DFT results

Ru2Al3 in I4/mmm, Br at a vacancy trap on the Ru sublattice, 4 Ru and 5 Al neighbouring Br, after migration of one Al from its own sublattice to that of Ru
functional: RPBE on rescaled r2SCAN geometries
remark: not checked against measurements; the small cell strains the interstitial, raising its energy
vacancy trapping energy of interstitial bromine neglecting zero-point energy (positive when trapping is favorable): 4.08 eV
zero-point-corrected vacancy binding energy E_bind of interstitial Br (ZPE from r2SCAN, positive when binding is favorable): 4.08 eV

Ni2Al3 in P-3m1, Br trapped at a vacancy of Ni, Br next to 7 Al
functional: r2SCAN+rVV10 on rescaled r2SCAN geometries
remark: not checked against measurements; the lowest interstitial has a host atom off its site, which may take a high barrier to reach
vacancy trapping energy of interstitial bromine neglecting zero-point energy (positive when trapping is favorable): 1.49 eV
zero-point-corrected vacancy binding energy E_bind of interstitial Br (ZPE from r2SCAN, positive when binding is favorable): 1.49 eV